First-principles data

Calculations on a Zn atom (bonded to 4 O; to 5 O without the defect; 2.32 Å from the defect) at an O vacancy (charge +2; the missing O was bonded to 1 In and 3 Zn; nearest metals In at 2.1 Å, Zn at 2.3 Å, Zn at 2.5 Å, Zn at 2.8 Å and Ga at 3.4 Å) in amorphous mixed oxide of indium, gallium and zinc in the atomic proportions 1:1:2 with DFT-r2SCAN (remark: not checked against measurements; a learned potential made the glass; without the cell's charged background, about 0.2 eV higher per unit of positive charge; with the core hole its sign may differ) yield an initial-state Zn 1s binding energy relative to the average for zinc in the defect-free film of 0.57 eV and a ΔEB(Zn 1s, initial state) with respect to the same site in the defect-free cell of 0.50 eV. With DFT-PBEsol, we obtain for the band of the Si-H stretch of SiH bonded to three Si (2 modes per cell) at the reacting site before the step SiH2CH3* → SiH* + CH4(g) (at two bonded surface atoms (Si-SiH2CH3 and Si-H)) on otherwise H-passivated (110) surface of Si (simulation cell of 1.3 nm²) (remark: not checked against measurements) an IR intensity per cell with the field normal to the surface of 11 km/mol. Calculations on the reaction [C2H5O]* + MoO2Cl2 → Cl* + [C2H5O]MoO2Cl at a full inhibitor layer of ethanol (bound by EtOH + OH* → C2H5O* + H2O; 4.5 per nm²), less one molecule per cell, on hydroxylated m-ZrO2(-111) with 4.5 bridging OH/nm² (supercell area of 1.33 nm²) with rev-vdW-DF2//r2SCAN+rVV10 (remark: not checked against measurements) yield a reaction energy including product desorption, relative to the separated reactants of -0.24 eV. With RPBE//rev-vdW-DF2, we obtain for the reaction Ru(EtCp)(dmpd)* + O* → Ru(CH3C(CH)CHC(CH2)CH3)(EtCp)* + OH* on Ru(0001) precovered with 5.0 O per nm² (1.59 nm² cell, dmpd: 2,4-dimethylpentadienyl) a ΔE‡ from the separately adsorbed reactants of 1.50 eV. With B3LYP-D4/C-PCM with no outer waters, we obtain for aqueous [B(HO2)2(OH)2]⁻ (tetrahedral, singlet, ligand bound by 2 O, protonated at O ×2; ligand, in any protonation state: peroxide) a min. B–O bond length (ligand O) of 1.494 Å, a longest bond length from B to the ligand's O of 1.501 Å, a shortest B–O(hydroxo) bond distance of 1.444 Å and a longest B–OH bond of 1.456 Å. With DFT-r2SCAN, we obtain for a Ga atom (bonded to 4 O; 2.74 Å from the defect) at interstitial H (charge +1; as a hydroxyl; nearest metals Zn at 2.3 Å, Zn at 2.4 Å, In at 2.5 Å, Ga at 2.7 Å and Ga at 3.4 Å) in a-InGaZnO4 (low density, 5.53 g/cc) (remark: not checked against measurements; a learned potential made the glass; without the cell's charged background, about 0.2 eV higher per unit of positive charge; with the core hole its sign may differ) an initial-state Ga 1s binding energy relative to the average for gallium in the defect-free film of -0.07 eV and a ΔEB(Ga 1s, initial state) with respect to the same site in the defect-free cell of 0.08 eV. With transition-state theory on rev-vdW-DF2//r2SCAN+rVV10, we obtain for methylsilane adsorbed on OH-terminated amorphous SiO2 (4.1 OH nm⁻²) (1.45 nm² slab cell, gas phase at 10 Pa) (remark: not checked against measurements; one patch of a glass that a learned potential made; the slab has a lower form) a lg θeq for molecular adsorption at 250 °C, with no reactions considered of -6.9. Calculations on Mg_In at the (111) intrinsic stacking fault in indium phosphide [F-43m, #216] (q = -1) with HSE06 on r2SCAN geometries (VASP) (remark: not checked against measurements; uncertain by about 0.005 eV from the potential step across the fault) yield a dopant segregation energy at the site closest to the fault plane, taken from the side of the polar fault with the lower dopant energy, negative values meaning segregation is favored of 0.010 eV and a dopant segregation energy at the most favorable site near the fault, taken from the side of the polar fault with the lower dopant energy, negative values meaning segregation is favored of -0.005 eV. Calculations on the gas-phase reaction TiCl4(OMe2) → TiCl4 + Me2O with a collision-limit estimate on PBE0-D3(BJ) (remark: not checked against measurements; at the collision or kT/h limit) yield an upper-bound log10 k(p→∞) at 200 °C, with k in s⁻¹ of 13.0. With rev-vdW-DF2//r2SCAN+rVV10, we obtain for the reaction Si-H* + Hf(NMe2)4 → Si-Hf(NMe2)3* + HNMe2 (Hf(NMe2)4 = tetrakis(dimethylamido)hafnium) on fully H-covered 4H-SiC(0001) with one adatom on each top Si site (supercell area of 0.98 nm²) (remark: not checked against measurements; on the hexagonally stacked one of this polytype's two terraces) a reaction energy including product desorption, relative to the separated reactants of 0.35 eV. With DFT-r2SCAN, we obtain for the complex formed by a N interstitial and a N interstitial (N_i–N_i) in monoclinic hafnium oxide [P21/c, #14] (charge state +2, at the O site coordinated by 3 Hf at 2.04–2.14 Å) (remark: such values missed their lab check) an initial-state O 1s core-level binding energy shift relative to the pristine crystal for an atom 2.9 Å from the defect center (2nd highest value among 3 inequivalent site types at that distance) of 0.46 eV, an initial-state O 1s BE shift vs. pristine bulk (one atom at 2.9 Å from the defect center, highest-valued of 3 distinct environments there) of 0.52 eV, an initial-state ΔBE(O 1s) vs. defect-free crystal (single atom at r = 3.2 Å from defect center) of 0.53 eV, an initial-state ΔBE(O 1s) vs. defect-free crystal (single atom at r = 3.6 Å from defect center) of 0.75 eV, an initial-state ΔBE(O 1s) vs. defect-free crystal (single atom at r = 4.0 Å from defect center) of 0.70 eV and an initial-state ΔBE(O 1s) vs. defect-free crystal (single atom at r = 4.3 Å from defect center) of 0.72 eV. Calculations on the CH3C(CH)N adsorbate on Cu(111) with optB88-vdW//rev-vdW-DF2 (remark: the same calculation in rev-vdW-DF2 missed its lab check) yield an E_f [CH4(g)/NH3(g)/H2(g) reference] of 4.45 eV. With HSE06 ΔSCF on r2SCAN+rVV10 geometries, we obtain for a Si atom (bonded to 3 Cl and Si) of intact adsorbed Si2Cl6 on bare MgO(100) (coverage 0.71 per nm²) (remark: its lab check passed, but had no case like this; a bond of the surface opens) an EB(Si 2p3/2) (adsorbate-free surface E_vac = 0, calibrated to one experimental line) of 107.23 eV. With HISS, we obtain for V_O near the Al2O3/Si(001) interface (5.4 Å into the amorphous Al2O3 film, measured from interface 1 (top (001) surface of Si in contact with Al2O3), site with 4-fold coordination to Al) (remark: one site in one model; shallow levels aren't counted; a lower structure may be missing) a thermodynamically stable charge state across the entire band gap of Si of 2 e. Calculations on a hydroxyl's O at interstitial H (charge -1; with two electrons trapped on metals) in non-crystalline In-Ga oxide of metal composition In:Ga = 1:1 with LAK ΔSCF on r2SCAN geometries (remark: a learned potential made the glass; without the cell's charged background, about 0.2 eV higher per unit of positive charge; some sites may ionize in a larger cell; some sites aren't minima in HSE06; most sites include a lasting rearrangement of the glass; most sites are probably less stable than at charge +1) yield an O 1s core-level shift (CLS) averaged over 16 sites and referenced to the mean O binding energy in the defect-free film of 1.05 eV, a lowest of 16 site-resolved oxygen 1s binding-energy shifts, with the oxygen mean in the defect-free film taken as zero of 0.37 eV, an O 1s chemical shift with respect to the average O 1s binding energy in the defect-free film, highest of 16 sites of 2.34 eV, an average O 1s BE shift for the 3 sites with 2 In and 1 Ga nearest neighbors (vs. the O mean in the defect-free film) of 1.11 eV, a site-averaged O 1s CLS in 3-fold indium coordination (4 sites, site BE minus mean O BE in the defect-free film) of 1.07 eV and an average O 1s BE shift for the 3 sites with 1 In and 1 Ga nearest neighbors (vs. the O mean in the defect-free film) of 1.03 eV. Calculations on the gas-phase dissociative ionization e⁻ + NiCp(allyl) → Ni(allyl) + Cp⁺ + 2 e⁻ with B2GP-PLYP-D3(BJ)//ωB97X-D3(BJ) (remark: not checked against measurements) yield a reaction threshold energy from thermochemistry at 0 K of 12.52 eV. With PBEsol at r2SCAN's lattice, we obtain for a C-for-O substitution (C_O) in sapphire (alumina) (charge -1, C2 symmetry, local vibrational mode: the 2nd highest of 2) (remark: its lab check passed, but had no case like this; may lie within the host's longitudinal optical band) a harmonic frequency ω of 870 cm-1. Calculations on an In atom (bonded to 5 O; 3.39 Å from the defect) at an O vacancy holding one H (charge +1; as H on metal; the missing O was bonded to 2 In and 2 Ga; nearest metals Ga at 2.1 Å, In at 2.2 Å, In at 2.2 Å, Ga at 2.4 Å and In at 3.5 Å) in amorphous mixed oxide of indium, gallium and zinc in the atomic proportions 3:2:1 with HSE06 on r2SCAN geometries (remark: such values missed their lab check, which had only other elements; a learned potential made the glass) yield a QCC C_Q for In-115 of 140 MHz. With r2SCAN+rVV10//rev-vdW-DF2, we obtain for HF adsorbed on Si/Ti-terminated C54-TiSi2(131) (axes a < b < c) (remark: the same calculation in rev-vdW-DF2 missed its lab check on binding energies) an adsorption free energy in the harmonic approximation at 200 °C and 10 Pa of 0.10 eV, an adsorption free energy in the harmonic approximation at 300 °C and 10 Pa of 0.32 eV and an adsorption free energy in the harmonic approximation at 400 °C and 10 Pa of 0.53 eV. Calculations on the gas-phase reaction Pb(OH)4 → Pb(OH)3 + OH with ωB97M(2)//PBE0-D3(BJ) (remark: not checked against measurements) yield a BDE at 298 K of 257.1 kJ/mol. Calculations on the reaction Mo(N(CH3)2)4* + H* → Mo(N(CH3)2)3* + HN(CH3)2* on Mo(110) precovered with 11.4 H per nm² (A = 1.75 nm²) with rev-vdW-DF2 yield a Mo–N distance in the transition state, breaking bond of 2.31 Å, a TS N···H distance (bond formation) of 1.32 Å, an imaginary frequency of the transition state (magnitude, rigid slab) of 1100 cm-1, a net QTAIM charge on the adsorbate in the transition state of -0.58 e and a ZPVE correction to the forward barrier height of -0.04 eV. Calculations on the reaction [C11H19O2]* + MoO2Cl2 → Cl* + [C11H19O2]MoO2Cl at a full inhibitor layer of 2,2,6,6-tetramethyl-3,5-heptanedione (enol) (bound by Hthd + NH2* → C11H19O2* + NH3; 1.7 per nm²) on amorphous Si3N4 with 4.3 NH2 and 4.3 NH per nm² (1.16 nm² cell) with rev-vdW-DF2//r2SCAN+rVV10 (remark: not checked against measurements; from a constrained structure, not a true saddle; its edge-sharing tetrahedra may be unusually reactive; one patch of a glass that a learned potential made; the slab has a lower form) yield an apparent activation energy relative to the separated reactants of 2.98 eV and an Ea from the adsorbed state of 3.34 eV. Calculations on polar orthorhombic (Pca21) Hf0.5Zr0.5O2 with Er on 18.8% of the cation sites and compensating vacancies on 4.69% of the O sites (stress-free, one quasi-random Hf13Zr13Er6O61 cell, single domain, axis 1 the long one and 3 along the polarization as counted from fluorite) with r2SCAN+rVV10 (remark: not checked against measurements; the polar phase is strongly distorted; a more distorted form of the stress-free polar phase is lower) yield an elastic stiffness C44 of 71 GPa, an elastic stiffness C55 of 65 GPa and an elastic stiffness C66 of 88 GPa. Calculations on the polar dissociation of an isolated BF(NH2) molecule to B(NH2)⁺ and F⁻ by electron impact with B2GP-PLYP-D3(BJ)//ωB97X-D3(BJ) (remark: not checked against measurements) yield a reaction threshold energy from thermochemistry at 0 K of 11.13 eV.